First-principles data

Q: What does r²SCAN give for neutral $\mathrm{V_{In}}$ (site 5 of 6) in In$_6$PSb$_5$ (Cm) (36-atom supercell)?
A: The average outward displacement of the defect's nearest neighbors is -0.383 angstrom and the maximum change in position of a host atom is 0.516 angstrom.

Task: estimate the r²SCAN result for neutral $\mathrm{Co_{Ru}}$ in MnRuCoSi (F$\bar{4}$3m) (32-atom supercell).
Answer: average outward displacement of the defect's nearest neighbors -0.050 angstrom and maximum change in position of a host atom 0.058 angstrom

Q: What does r²SCAN give for a neutral Li vacancy defect (site 6 of 6) in triclinic Li6CuB4O10 (P1) (supercell of 42 atoms)?
A: The average outward displacement of the defect's nearest neighbors is 0.127 angstrom and the maximum change in position of a host atom is 1.528 angstrom.

Q: What does r²SCAN give for neutral $\mathrm{V_{Ti}}$ (site 2 of 2) in HfTi$_2$SiO$_8$ (P2) (24-atom supercell)?
A: The average outward displacement of the defect's nearest neighbors is 0.146 angstrom and the maximum change in position of a host atom is 0.467 angstrom.

Task: estimate the r²SCAN result for neutral $\mathrm{v_{Pt}}$ in VRuCoPt (Pmmm) (32-atom supercell).
Answer: average outward displacement of the defect's nearest neighbors -0.078 angstrom and maximum change in position of a host atom 0.132 angstrom

Task: estimate the r²SCAN result for neutral $\mathrm{V_{Ga}}$ in CaRh$_3$Ga$_2$ (P6/mmm) (36-atom supercell).
Answer: average outward displacement of the defect's nearest neighbors -0.052 angstrom and maximum change in position of a host atom 0.101 angstrom

Task: estimate the r²SCAN result for neutral $\mathrm{v_{C}}$ in VW$_3$CN$_3$ (P3m1) (32-atom supercell).
Answer: average outward displacement of the defect's nearest neighbors 0.017 angstrom and maximum change in position of a host atom 0.103 angstrom

Q: What does r²SCAN give for a neutral N vacancy (next to 2 Sc and 4 Y) in YScN2 (Pmmm) (24-atom cell)?
A: The average outward displacement of the defect's nearest neighbors is 0.085 angstrom and the maximum change in position of a host atom is 0.112 angstrom.

Task: estimate the r²SCAN result for neutral $\mathrm{V_{Ta}}$ in TaW$_6$Mo (Cmmm) (32-atom supercell).
Answer: average outward displacement of the defect's nearest neighbors -0.049 angstrom and maximum change in position of a host atom 0.052 angstrom

Q: What does r²SCAN give for neutral $\mathrm{V_{Ir}}$ in Ca$_2$IrSi (R3m) (28-atom supercell)?
A: The average outward displacement of the defect's nearest neighbors is 0.167 angstrom and the maximum change in position of a host atom is 0.172 angstrom.

Task: estimate the r²SCAN result for neutral $\mathrm{V_{Pt}}$ (site 5 of 5) in Mg$_3$Pt$_{12}$Bi (P4/mmm) (32-atom supercell).
Answer: average outward displacement of the defect's nearest neighbors -0.034 angstrom and maximum change in position of a host atom 0.244 angstrom

Q: What does r²SCAN give for neutral $\mathrm{V_{Co}}$ in CrCo$_2$Ge Heusler alloy (32-atom supercell)?
A: The average outward displacement of the defect's nearest neighbors is -0.099 angstrom and the maximum change in position of a host atom is 0.141 angstrom.

Task: estimate the r²SCAN result for neutral $\mathrm{V_{Si}}$ (site 3 of 3) in Ti$_4$Si$_3$Ge (P2/m) (32-atom supercell).
Answer: average outward displacement of the defect's nearest neighbors -0.015 angstrom and maximum change in position of a host atom 0.090 angstrom

Task: estimate the r2SCAN+D3(BJ) result for neutral $\mathrm{v_{V}}$ in HfZrVS$_6$ (R3) (36-atom supercell).
Answer: average outward displacement of the defect's nearest neighbors 0.182 angstrom and maximum change in position of a host atom 0.255 angstrom

Q: What does r2SCAN+D3(BJ) give for neutral $\mathrm{Te_{I}}$ in HfTeHI (R3m) (28-atom supercell)?
A: The average outward displacement of the defect's nearest neighbors is -0.010 angstrom and the maximum change in position of a host atom is 0.050 angstrom.

Task: estimate the HSE06 result for neutral $\mathrm{V_{Se}}$ in Rb$_2$Ag$_2$ZrSe$_2$Te$_2$ (C2) (36-atom supercell).
Answer: average outward displacement of the defect's nearest neighbors -0.413 angstrom and maximum change in position of a host atom 1.409 angstrom

Task: estimate the r²SCAN result for a neutral Al vacancy (2-fold site) in FeAl5 (I4/mcm) (24-atom cell).
Answer: average outward displacement of the defect's nearest neighbors 0.094 angstrom and maximum change in position of a host atom 0.158 angstrom

Task: estimate the r²SCAN result for neutral $\mathrm{V_{Te}}$ (site 3 of 7) in CdZn$_7$SeTe$_7$ (Pm) (32-atom supercell).
Answer: average outward displacement of the defect's nearest neighbors -0.100 angstrom and maximum change in position of a host atom 1.277 angstrom

Q: What does r²SCAN give for a neutral Ti vacancy in TiRh2Si (I4/mmm) (32-atom cell)?
A: The average outward displacement of the defect's nearest neighbors is -0.030 angstrom and the maximum change in position of a host atom is 0.111 angstrom.

Q: What does r²SCAN give for neutral $\mathrm{Y_{Rh}}$ in Y$_5$Rh$_2$Pt (Fmmm) (32-atom supercell)?
A: The average outward displacement of the defect's nearest neighbors is 0.172 angstrom and the maximum change in position of a host atom is 0.247 angstrom.

Task: estimate the r²SCAN result for a neutral Mg vacancy in MgY2Cu2 (P4/mbm) (30-atom cell).
Answer: average outward displacement of the defect's nearest neighbors 0.029 angstrom and maximum change in position of a host atom 0.158 angstrom

Q: What does r²SCAN give for neutral $\mathrm{Ag_{Ga}}$ (site 1 of 2) in NaAgGa$_2$S$_4$ (I$\bar{4}$) (32-atom supercell)?
A: The average outward displacement of the defect's nearest neighbors is 0.180 angstrom and the maximum change in position of a host atom is 0.247 angstrom.

Task: estimate the r²SCAN result for neutral $\mathrm{Zn_{Cd}}$ (site 2 of 3) in MgCd$_3$Zn$_2$O$_6$ (Pm) (24-atom supercell).
Answer: average outward displacement of the defect's nearest neighbors -0.169 angstrom and maximum change in position of a host atom 0.240 angstrom

Q: What does r²SCAN give for neutral $\mathrm{Mg_{Sn}}$ (site 2 of 4) in MgLa$_2$Sn$_9$ (P4/mmm) (24-atom supercell)?
A: The average outward displacement of the defect's nearest neighbors is -0.001 angstrom and the maximum change in position of a host atom is 0.124 angstrom.

Task: estimate the r²SCAN result for a neutral O vacancy defect (next to 2 Ga and 1 W) in orthorhombic Ga2MnWO8 (Cmmm) (supercell of 24 atoms).
Answer: average outward displacement of the defect's nearest neighbors 0.222 angstrom and maximum change in position of a host atom 0.355 angstrom

Task: estimate the r²SCAN result for a neutral Ge vacancy in Sr2Rh5Ge4 (Fmmm) (33-atom cell).
Answer: average outward displacement of the defect's nearest neighbors 0.001 angstrom and maximum change in position of a host atom 0.142 angstrom

Task: estimate the r²SCAN result for neutral $\mathrm{Al_{Ir}}$ in IrCuAl$_2$ (Cmme) (32-atom supercell).
Answer: average outward displacement of the defect's nearest neighbors 0.019 angstrom and maximum change in position of a host atom 0.141 angstrom

Task: estimate the r²SCAN result for neutral $\mathrm{Sn_{Si}}$ in SnGe$_2$Si$_3$N$_8$ (R$\bar{3}$m) (28-atom supercell).
Answer: average outward displacement of the defect's nearest neighbors 0.148 angstrom and maximum change in position of a host atom 0.170 angstrom

Q: What does r²SCAN give for neutral $\mathrm{V_{Y}}$ in CaY$_2$Ag$_6$ (P6/mmm) (27-atom supercell)?
A: The average outward displacement of the defect's nearest neighbors is -0.057 angstrom and the maximum change in position of a host atom is 0.102 angstrom.

Task: estimate the r²SCAN result for neutral $\mathrm{Sn_{Ag}}$ (site 1 of 2) in Ag$_6$InSn (P$\bar{6}$m2) (24-atom supercell).
Answer: average outward displacement of the defect's nearest neighbors 0.053 angstrom and maximum change in position of a host atom 0.109 angstrom

Q: What does r²SCAN give for neutral $\mathrm{Ti_{Pd}}$ (site 1 of 4) in Mg$_2$TiPd$_9$ (P4/mmm) (48-atom supercell)?
A: The average outward displacement of the defect's nearest neighbors is -0.002 angstrom and the maximum change in position of a host atom is 0.172 angstrom.

Q: What does r²SCAN give for neutral $\mathrm{V_{Ga}}$ (site 8 of 8) in In$_2$Ga$_8$P$_5$Sb$_5$ (Cm) (40-atom supercell)?
A: The average outward displacement of the defect's nearest neighbors is -0.476 angstrom and the maximum change in position of a host atom is 1.903 angstrom.